Computed values

Task: estimate the PET-OMAD-S (machine-learned potential) result for hexagonal MoSi<sub>2</sub> (+0.8% uniaxial strain parallel to [1-100]).
Answer: min. optical phonon freq. at Γ (imag. as negative) 183.1 1/cm

Task: estimate the GGA-PBEsol result for InCdAlO<sub>4</sub> in #160 (pressurized to 7.5 GPa).
Answer: min. optical phonon freq. at Γ (imag. as negative) 64.02 1/cm

Task: estimate the GGA-PBE result for SnZrS<sub>4</sub> in #74.
Answer: min. optical phonon freq. at Γ (imag. as negative) 10.11 1/cm

Q: What does PET-MAD-S 1.6 (machine-learned potential) give for rock-salt ZrC in Fm-3m (+3% uniaxial strain along [001])?
A: The min. optical phonon freq. at Γ (imag. as negative) is 308.5 1/cm.

Q: What does GGA-PBEsol give for CuPt-ordered GaInAs<sub>2</sub> in #160 (+3.6% biaxial (0001) strain at constant perpendicular cell length)?
A: The min. optical phonon freq. at Γ (imag. as negative) is 50.48 1/cm.

Q: What does GGA-PBEsol give for SnSi3 in R3m?
A: The min. optical phonon freq. at Γ (imag. as negative) is 73.53 1/cm.

Task: estimate the PET-OMat-S (machine-learned potential) result for TiScLa<sub>2</sub> in #25.
Answer: min. optical phonon freq. at Γ (imag. as negative) 18.75 1/cm

Q: What does r²SCAN give for hcp Zn in P63/mmc (-1% uniaxial strain along [0001])?
A: The min. optical phonon freq. at Γ (imag. as negative) is 81.28 1/cm.

Task: estimate the GGA-PBE result for a sheet of InScS<sub>3</sub> (using the ScInSe<sub>3</sub> cell parameters).
Answer: min. optical phonon freq. at Γ (imag. as negative) 31.02 1/cm

Q: What does PET-OMat-S (machine-learned potential) give for PtP<sub>2</sub> in #15?
A: The min. optical phonon freq. at Γ (imag. as negative) is 106.0 1/cm.

Q: What does MACE-MPA-0 (machine-learned potential) give for ScIn2Al3N6 in P3m1?
A: The min. optical phonon freq. at Γ (imag. as negative) is 46.37 1/cm.

Q: What does GGA-PBEsol give for Mg<sub>3</sub>SeTe<sub>2</sub> in #156 ((0001) biaxial strain, ε = -0.5%)?
A: The min. optical phonon freq. at Γ (imag. as negative) is 31.56 1/cm, the mean clamped-ion dielectric constant is 5.394 and the directionally averaged long-wavelength refractive index is 2.322.

Task: estimate the PET-OMAD-S (machine-learned potential) result for Al<sub>3</sub>As<sub>2</sub>Sb in #156.
Answer: min. optical phonon freq. at Γ (imag. as negative) 53.12 1/cm

Task: estimate the LDA result for GeSi3 in R3m (at 1 GPa).
Answer: min. optical phonon freq. at Γ (imag. as negative) 93.03 1/cm

Task: estimate the CHGNet 0.3.0+D3(BJ) (machine-learned potential) result for CdI2-type MgI2 in P-3m1 (-1.2% biaxial strain in the (0001) plane).
Answer: min. optical phonon freq. at Γ (imag. as negative) 64.91 1/cm

Q: What does SevenNet-l3i5 (machine-learned potential) give for Sn<sub>2</sub>BiKO<sub>6</sub> in #38?
A: The min. optical phonon freq. at Γ (imag. as negative) is 49.64 1/cm.